First-principles data

BiSbSeTe₂, isolated sheet
functional: LDA
remark: doubtful
ionization energy: 5.41 eV

WSeTe, isolated sheet, two layers, turned 180°, Te over Se
functional: PBE+D3(BJ)
remark: doubtful
ionization energy: 5.26 eV

InGaS₂, isolated sheet, two layers, turned 180°, S over Ga
functional: r2SCAN+D4
remark: doubtful
ionization energy: 5.99 eV

ScSbSeTe2, sheet, two layers, parallel, Se over Sc
functional: PBE+D3(BJ)
remark: doubtful
ionization energy: 5.62 eV

InGaSSe, isolated sheet, two layers, parallel, Se over S
functional: PBE+D3(BJ)
ionization energy: 5.84 eV

CdCl₂, isolated sheet, two layers, turned 180°, Cl over Cl
functional: PBE+D3(BJ)
ionization energy: 7.95 eV

AsSbSe2Te, sheet
functional: vdW-DF-cx
remark: doubtful
ionization energy: 5.54 eV

BP, isolated sheet, two layers, parallel, B over B
functional: HSE06
ionization energy: 5.13 eV